First-principles data

DFT-HSE06 predicts that the (11-20) surface of Co3Cu (R-3m) (7.4 Å film) (remark: doubtful: it includes the strain energy of another functional's geometry) has a surface energy of 1.9 J/m2.
HISS gives tetragonal Ge3NbTa4 (I4/mcm) a calculated band gap of 0.0 eV.
DFT-r2SCAN gives the (11-20) rhombohedral Ni2PtSi4 surface (R-3m) (7.3 Å thick film) a surface energy of 1.7 J/m2.
DFT-r2SCAN gives the (10-10) trigonal AgCo surface (P-3m1) (4.7 Å thick film) a density of states within about 0.2 eV of the Fermi level of 0.590 states/eV per atom, a spin polarisation near the Fermi level of -48.80 % and a largest spin moment on one atom of 2.057 μB.
DFT (LDA) gives D019 SnTi3 (P6_3/mmc) (remark: doubtful: it includes the strain energy of another functional's geometry) an energy of formation of -0.3 eV/atom.
rVV10 gives the neutral point defect Te_i in trigonal Mo3S3Se2Te (P3m1) (36-atom cell, chemical potentials of the pure elements) a defect formation energy of 2.9 eV.
DFT-PBEsol gives the neutral point defect Va_Sb (site 2 of 2) in tetragonal La8Sb5Te (I-4) (28-atom cell, chemical potentials of the pure elements) a defect formation energy of 3.8 eV.
DFT-r2SCAN predicts that the (001) surface of Ta5W6Mo (Immm) (13.5 Å film) has a calculated band gap of 0.0 eV.
r2SCAN+SOC gives tetragonal Ba4Zn (I4/m) a density of states within about 0.4 eV of the Fermi level of 1.153 states/eV per atom.
DFT-PBEsol gives orthorhombic AgAu5Cu (Imm2) an energy of formation of 0.0 eV/atom.
DFT-HSE06 gives the (110) orthorhombic Co3MoW2 surface (Pmm2) (4.3 Å thick film) a density of states within about 0.2 eV of the Fermi level of 0.456 states/eV per atom.
SCAN+rVV10 gives N substituting for O in Ti6CO2 (P-31m) (1 in 6) a density of states within about 0.4 eV of the Fermi level of 0.780 states/eV per atom.
PET-MAD-S 1.6 (machine-learned potential) gives Ta5Se4 (I4/m) an energy of formation of -0.6 eV/atom.
DFT-r2SCAN gives the neutral point defect Li_Te (next to 2 Bi, 3 Li and 1 Y) in monoclinic BiLi2Te4Y (P2/m) (supercell of 32 atoms) a net spin moment of the cell of 1 μB and a largest spin moment on one atom of 0.217 μB.
DFT (LDA) gives the point defect Pb_Sn in orthorhombic SnTe (Pnma) (1/16 substitution) (remark: doubtful: it includes the strain energy of another functional's geometry) a substitution energy of -0.2 eV.
PET-MAD-S 1.6 (machine-learned potential) gives CaScPt2Al (I-4m2) an energy of formation of -1.1 eV/atom.
DFT-PBEsol gives the (110) monoclinic Cu2In4Sr3 surface (C2/m) (8.6 Å thick film) a calculated band gap of 0.0 eV.
DFT-PBEsol predicts that monoclinic ordered Cu2ZnSi0.5Ge0.5Se3Te (Pm) has an energy of mixing from Cu2ZnSiSe3Te and Cu2ZnGeSe3Te in the Cm structure of 0.889 meV/atom.
HISS predicts that the (110) tetragonal V3W5 surface (P4/mmm) (10.9 Å thick film) has a calculated band gap of 0.0 eV.
HISS gives the (11-20) hexagonal AsAuC2Ta4 surface (P-6m2) (8.1 Å thick film) a work function of 4.2 eV.
PBEsol+DMFT predicts that the (001) tetragonal ordered Ta0.5Nb0.5C surface (I4_1/amd) (4.4 Å thick film) has a calculated band gap of 0.0 eV.
HSE12s predicts that a neutral Sr-on-Ca antisite (site 2 of 3) in SrCa5Ag6 (P2/m) (24-atom cell) has a density of states within about 0.4 eV of the Fermi level of 0.601 states/eV per atom.
DFT-HSE06 gives Y2BiTe (R-3m) a density of states within about 0.4 eV of the Fermi level of 0.377 states/eV per atom.
vdW-DF2 predicts that the point defect Zn_Mn (site 1 of 2) in tetragonal Co4Mn3Si (I4/mmm) (1/12 substitution) (remark: doubtful: it includes the strain energy of another functional's geometry) has a substitution energy of 0.6 eV.
r2SCAN+rVV10 predicts that the (110) tetragonal Al5Cu4Ni surface (P4/mmm) (8.3 Å thick film) has a surface energy of 1.3 J/m2.
BEEF-vdW predicts that Nb substituting for Ta in Ta2V3Ni (R-3m) (1 in 8) has a density of states within about 0.4 eV of the Fermi level of 1.147 states/eV per atom.
GFN1-xTB (tight binding) gives rhombohedral C3Ge7Si6 (R3m) a density of states within about 0.4 eV of the Fermi level of 0.113 states/eV per atom.
r2SCAN+D3(BJ)-ATM gives the (010) orthorhombic Mo2RuV3 surface (Cmmm) (6.4 Å thick film) a work function of 4.7 eV.
DFT-PBEsol predicts that the point defect Ge_Sn (site 5 of 5) in rhombohedral NbNi5Sn5Zr4 (R3m) (1/15 substitution) has a substitution energy of -0.1 eV.
mBEEF predicts that W2Te3Se3 (P-1) (remark: doubtful: it includes the strain energy of another functional's geometry) has an energy of formation of 0.0 eV/atom.
DFT-r2SCAN predicts that a neutral K vacancy in K2PtTe2 (C2/m) (35-atom cell) has a calculated widest gap near the Fermi level of 1.023 eV and a calculated gap between filled and empty levels of 0.000 eV.
DFT-HSE06 predicts that orthorhombic OPb (P2_12_12_1) has a lattice constant a of 5.309 Å, a lattice constant b of 5.641 Å, a lattice constant c of 11.06 Å, a density of 8.951 g/cm³, a mean distance to the nearest neighbour of 2.207 Å and a shortest distance between two atoms of 2.205 Å. In the lab, OPb (phase not stated) shows a density of 9.53 g/cm³ (specific gravity; yellow lead oxide, sold as litharge).